In4HgTe3 [I-42m], temperature: 300 / Boltzmann equation in r2SCAN+rVV10 (remark: without scattering by electrons; metallic, and in good metals electrons carry most of the heat; the lattice part leaves out scattering by electrons, so may be too high) / mean lattice thermal conductivity in r2SCAN with dispersion forces at 300 K: 0.39 W/(m K) / lattice thermal conductivity in its worst direction at 300 K by the Boltzmann equation in r2SCAN: 0.35 W/(m K) / ratio of the best direction's lattice thermal conductivity to the worst's at 300 K by the Boltzmann equation in r2SCAN: 1.18